| compound | space group | system | method | remark | result |
|---|---|---|---|---|---|
| InAgAu₂Co | P3m1, no. 156 | - | r2SCAN+rVV10 | - | mean atomic volume 19 Å³ per atom |
| Ti₆O | P-31m, no. 162 | +1.2% axial strain in the [0001] direction | GFN1-xTB (tight binding) | - | strain energy per atom 1.657 meV per atom; tension-positive uniaxial stress 2.062 GPa |
| In₂CuCl₄ | C2/m, no. 12 | - | rVV10 | - | mean atomic volume 25 Å³ per atom |
| ordered Sn₀.₅Si₀.₅O₂ | I-4, no. 82 | (001) plane strained biaxially by +1.5% | DD-r2SCANH | - | calculated band gap E_g 7.8 eV |
| SnSrF₆ | R-3m, no. 166 | - | PBEsol+U | doubtful | hole effective mass m_h* harmonically averaged over directions 2.722 m_0 |
| SrCs₂F₄ | I4/mmm, no. 139 | at 1 GPa | rev-vdW-DF2 | - | calculated band gap E_g 5.7 eV |
| CaBa₂SeO₆ | Fm-3m, no. 225 | - | r2SCAN+rVV10 | - | mean atomic volume 14 Å³ per atom |
| BiSAt | P2₁/m, no. 11 | - | LDA+SOC | - | mean atomic volume 34 Å³ per atom |
| Rb2KInBr4 | P2/m | +2% uniaxial strain along [001] | LDA | - | calculated E_g^dir 2.998 eV |
| TeAsCl | P63mc | -2.4% uniaxial strain along [1-100] | HSE06+D3 | - | calculated band gap E_g 1.9 eV |
| Mo₂Ti₃ | R-3m, no. 166 | (0001) plane strained biaxially by -1% | HISS | - | calculated band gap E_g 0.0 eV |
| ordered Mg₀.₅Zn₁.₅LaAl₂ | P-4m2, no. 115 | - | r²SCAN | - | mean atomic volume 21 Å³ per atom |
| GaVO4 | P2/c | - | SevenNet-l3i5 (machine-learned potential) | without LO-TO splitting | highest Γ-point phonon frequency 755 1/cm |
| HgTe | F-43m, no. 216 | (001) plane strained biaxially by -2.4% | WC | - | strain energy per atom 5.475 meV per atom; mean biaxial stress (tension positive) -1.051 GPa |
| SnCoLa₂ | R3m, no. 160 | (11-20) plane strained biaxially by -0.8% | r²SCAN | without LO-TO splitting | highest Γ-point phonon frequency 183 1/cm |
| Ta2Mo2C3 | R3m | - | r2SCAN+rVV10 | - | DOS near E_F (about ±0.2 eV) 0.444 states/eV per atom |
| PtMo | Pmma, no. 51 | +1% [001] uniaxial strain, lateral dimensions fixed | LAK | - | DOS near E_F (about ±0.2 eV) 0.581 states/eV per atom; avg. Fermi velocity v_F 4.464 10⁵ m/s; strain energy per atom 2.109 meV per atom; tension-positive uniaxial stress 4.506 GPa |
| ordered Cd₀.₅Hg₀.₅S | C2, no. 5 | (010) plane strained biaxially by +1.2% | HSE12 | - | calculated band gap E_g 1.9 eV |
| Mg₂AsN₃ | Cmc2₁, no. 36 | - | PET-MAD-S 1.6 (machine-learned potential) | - | shear modulus (VRH average) 77.42 GPa; polycrystalline Young's modulus (Hill) 195.0 GPa; Poisson's ratio ν_H in the Hill approximation 0.259; polycrystalline longitudinal sound velocity 7.895 km/s; transverse sound velocity v_t of the polycrystalline aggregate 4.502 km/s; θ_D^el 650.8 K |
| ordered Zn₀.₂Cd₀.₈S₀.₄Se₀.₆ | R3m, no. 160 | - | GGA-PBEsol | - | mean atomic volume 26 Å³ per atom |
| In₂Tl₃Cl₂Br₃ | Cm, no. 8 | (001) plane strained biaxially by -2.4% | GGA-PBEsol | - | strain energy per atom 2.747 meV per atom; mean biaxial stress (tension positive) -0.546 GPa |
| AlAgGeSeS₃ | P1, no. 1 | - | HSE | - | calculated band gap E_g 2.9 eV |
| V₃Hf₃C₅N | P4/mmm, no. 123 | - | GGA-PBEsol | - | mean atomic volume 11 Å³ per atom |
| Zr₃S₅Se | R3, no. 146 | - | vdW-DF2 | - | calculated E_g^dir 1.377 eV |